Calculated properties

Calculations on orthorhombic Ti3W4 (space group Fmm2, no. 42) with EAM (force field) yield a volume per atom of 16.6 Å^3/atom. With DFT-HSE06, we obtain for a (110)-oriented orthorhombic RuCo4Ni surface (space group Amm2, no. 38) (4.3 Å thick layer) a work function Φ of 4.29 eV. Calculations on a neutral vacancy on the Ge sublattice (VGe) (site 3 of 6) in triclinic Sn2Ge6SeTe7 (space group P1, no. 1) (cell size N_atoms = 32) with DFT-HSE06 yield a computed max. energy gap near E_F of 0.503 eV and a computed HOMO-LUMO energy gap ΔE_HL of 0.000 eV. Calculations on K2IrO4 (space group C2/m) with SevenNet-0 (machine-learned potential) yield a Hill-averaged shear modulus G_H of 23.53 GPa, an E_VRH of 60.59 GPa, a Poisson's ratio (Voigt–Reuss–Hill average) of 0.287, an aggregate compressional wave velocity V_P of 3.897 km s⁻¹, a speed of sound (shear waves, polycrystal) of 2.129 km s⁻¹ and a Θ_D (elastic) of 284.9 K.